Calculated properties

amorphous In-Ga-Zn-O (In:Ga:Zn = 1:1:2), O atom (bonded to 1 In, 1 Ga and 2 Zn; 2.49 Å from the defect) at interstitial H (charge -1; as H on metal; nearest metals Ga at 1.7 Å, Zn at 1.8 Å, Zn at 2.3 Å, Ga at 2.4 Å and Ga at 3.5 Å); LAK on r2SCAN geometries (remark: such values missed their lab check; a learned potential made the glass; usually not the lowest form at this charge; the sign means little, as η is near 1); ¹⁷O NMR quadrupolar coupling parameter C_Q 2.08 MHz
amorphous In-Ga-Zn-O (In:Ga:Zn = 10:1:1), O atom (of a hydroxyl; neighbours In at 2.23 Å (which has 6 O), In at 2.26 Å (6 O), In at 2.48 Å (6 O); H at 0.977 Å; 0.98 Å from the defect) at interstitial H (charge -1; as a hydroxyl; nearest metals In at 2.4 Å, In at 2.7 Å, In at 2.8 Å, Ga at 2.9 Å and In at 3.4 Å); LAK on r2SCAN geometries (remark: such values missed their lab check; a learned potential made the glass; the structure isn't a minimum in HSE06; it may ionize in a larger cell; metals trap two of the electrons, and in HSE06 such forms are almost never as stable as charge +1; includes a lasting rearrangement of the glass); ¹⁷O NMR quadrupolar coupling parameter C_Q -5.24 MHz; EFG tensor asymmetry 0.61